Within MS-PBEl, orthorhombic calcium magnesium oxide (CaMgO2) (space group Pmmn) is found to have a calculated band gap of 4.59 eV. Within r²SCAN+SOC, hexagonal Ta4AuSiC2 (space group P-6m2) is found to have a calculated band gap of 0.00 eV. Experiment gives Al0.5In0.5N (alloy, wurtzite, P63mc) an optical gap of 2.56 eV (film, sputtered on sapphire, degenerate n-type 10^20-10^21 cm-3, Burstein-Moss shifted). orthorhombic ordered Al0.5In0.5N (space group Pmc2_1) was studied in vdW-DF3-opt1, where its calculated band gap equals 1.33 eV. Within HSE, rhombohedral ordered Mg0.5Zn0.5Se0.5Te0.5 (space group R3m) (+1.6% (0001) biaxial strain, out-of-plane dimension fixed) is found to have a calculated band gap of 2.40 eV.